DFT results

Formula	Symmetry	Method	Remark	Result
Na2BaSiSe4	I-42m, No. 121	PET-OMAD-S+D3(BJ) (machine-learned potential)	-	C11 66.63 GPa; C12 22.72 GPa; C13 18.64 GPa; C33 48.99 GPa; C44 11.35 GPa
PbWF6	Fm-3m, No. 225	LDA	-	C11 168.8 GPa; C12 18.06 GPa; C44 -1.82 GPa
In2AlP2N	P3m1, No. 156	PBEsol	doubtful: the cell is unstable against strain in DFT	C11 76.40 GPa; C12 91.30 GPa; C13 56.62 GPa; C33 182.9 GPa; C44 28.49 GPa
ScPt2Ag	P4/mmm	PBEsol	doubtful: the cell is unstable against strain in DFT	C11 172.5 GPa; C12 188.3 GPa; C13 132.4 GPa; C33 268.7 GPa; C44 78.59 GPa
Ti3Rh	Pm-3n, No. 223	PBEsol	doubtful: the cell is unstable against strain in DFT	C11 184.2 GPa; C12 151.3 GPa; C44 -17.09 GPa
Ba2CuSeO6	Fm-3m	PET-OMat-S (machine-learned potential)	doubtful: the cell is unstable against strain in DFT	C11 18.87 GPa; C12 145.5 GPa; C44 76.23 GPa
In3BP4	R3m, No. 160	GFN1-xTB (tight binding)	-	C11 69.10 GPa; C12 82.04 GPa; C13 58.98 GPa; C33 146.3 GPa; C44 23.16 GPa
BaCaCuGe	R3m	PET-OMat-S (machine-learned potential)	-	C11 55.57 GPa; C12 5.04 GPa; C13 9.15 GPa; C33 28.33 GPa; C44 -16.59 GPa
LiSr2O6I	R-3, No. 148	PBEsol+D3(BJ)	-	C11 119.9 GPa; C12 101.6 GPa; C13 54.40 GPa; C33 197.8 GPa; C44 47.08 GPa
Pd2NiSn	Fm-3m, No. 225	SevenNet-0 (machine-learned potential)	doubtful: the cell is unstable against strain in DFT	C11 135.3 GPa; C12 153.0 GPa; C44 40.55 GPa
Li2NaNbSe4	I-42m	PBEsol	doubtful: the cell is unstable against strain in DFT	C11 58.42 GPa; C12 14.22 GPa; C13 17.47 GPa; C33 15.92 GPa; C44 11.47 GPa
W2CrSi2C5	P3m1	SevenNet-l3i5 (machine-learned potential)	-	C11 242.8 GPa; C12 338.8 GPa; C13 198.3 GPa; C33 452.7 GPa; C44 -363.7 GPa